Within PBEsol, GaNbO4 in No. 82 (uniaxial strain ε = +2% along [110]) is found to have an a-axis length of 5.998 Å, a lattice constant c of 8.359 Å, a calculated density of 2.504 g/cm³, an average nearest-neighbor distance of 1.824 Å, a minimum first-shell distance around O of 1.823 Å and a largest O–ligand distance in the first coordination shell of 1.833 Å.

Within r2SCAN, Ta2Si in I4/mcm is found to have an a-axis length of 6.176 Å, a lattice constant c of 5.047 Å, a calculated density of 13.46 g/cm³ and an average nearest-neighbor distance of 2.596 Å. As measured, it has a = 6.157, c = 5.039 Å (Al2Cu type, tetragonal) and a density of 13.54 g/cm³ (tetragonal, X-ray density).

Within PBEsol, NbRhCo4 in No. 216 is found to have an a-axis length of 6.596 Å, a calculated density of 9.989 g/cm³ and an average nearest-neighbor distance of 2.460 Å.

Nb5VMo2 in No. 5 (uniaxial strain ε = -4.5% along [100]) was studied in r2SCAN, where its a-axis length equals 5.293 Å, its b equals 9.310 Å, its lattice constant c equals 5.712 Å, its calculated density equals 8.815 g/cm³, its average nearest-neighbor distance equals 2.646 Å and its minimum first-shell distance around Mo equals 2.640 Å.